First-principles data

At the DFT (r2SCAN) level, a Ga atom (with a share of the trapped electrons; neighbours O at 1.88, 1.94 and 1.97 Å; nearest metal Zn at 2.44 Å; 1.76 Å from the defect) at an O vacancy (charge 0; the missing O was bonded to 1 In, 1 Ga and 2 Zn; nearest metals Zn at 1.7 Å, Ga at 1.8 Å, Zn at 2.3 Å, In at 2.4 Å and Zn at 2.9 Å) in amorphous InGaZnO4 (cooled at 3 K/ps) (remark: such values missed their lab check; a learned potential made the glass; the sign means little, as η is near 1) shows a ⁷¹Ga quadrupole coupling constant (C_Q) of 28.4 MHz and an asymmetry parameter η of the electric field gradient tensor of 0.93.